Simulation summary

ordered In0.8Al0.2N [Cm], -1.5% biaxial strain parallel to (001), zero out-of-plane strain; PET-OMat-S+D3(BJ) (machine-learned potential); strain energy E_s: 6.691 meV per atom; mean biaxial stress (tension positive): -5.055 GPa
ordered In0.75Ga0.25P0.25As0.75 [P3m1], +1.5% biaxial strain parallel to (0001), zero out-of-plane strain; rMS-RPBEl; strain energy E_s: 5.043 meV per atom; mean biaxial stress (tension positive): 1.875 GPa
ordered Si2.5Ge1.5C [R3m], +2.25% shear deformation between [11-20] and [1-100]; MACE-MPA-0 (machine-learned potential); strain energy E_s: 0.624 meV per atom; τ: 0.532 GPa
SrMgSn2Se4 [Cmmm], +3% (100) biaxial strain; r2SCAN-L; strain energy E_s: 12.57 meV per atom; mean biaxial stress (tension positive): 2.615 GPa